Computed values

With r2SCAN, we obtain for 4H-SiC (P63mc) with S on 1.56% of the C sites (7.6×10²⁰ cm⁻³) (periodic array of neutral dopants, site beside 4 Si (hexagonal), at the undoped r2SCAN lattice, site symmetry m, no spin-orbit coupling) (remark: not checked against measurements; another form is close in energy, and other methods may prefer it; other states lie between the host-like edges) a theoretical energy gap between the highest occupied and lowest unoccupied bands of the doped cell on the k-point mesh of 0.371 eV. Calculations on AlAs (F-43m) with O on 1.56% of the As sites (3.4×10²⁰ cm⁻³) (periodic array of neutral dopants, at the undoped r2SCAN lattice, site symmetry 3m, no spin-orbit coupling) with r2SCAN (remark: not checked against measurements; other states lie between the host-like edges) yield a theoretical energy gap between the highest occupied and lowest unoccupied bands of the doped cell on the k-point mesh of 0.448 eV.